r²SCAN+U predicts that Co3OF5 (Amm2) has a me* of 21.00 m_e.